Calculated properties

Crystal & Space group & System & Functional & Remark & Result \\
\hline
Y2CuSn & P4/mmm & - & revTPSS & doubtful: it includes the strain energy of another functional's geometry & ΔE$_{f}$ -0.46 eV per atom \\
rhombohedral ZnSiN$_{2}$ & #160 & (10-10) in-plane biaxial strain of -1.5% & r2SCAN+D3(BJ) & - & volume per atom 10.2 Å³ per atom \\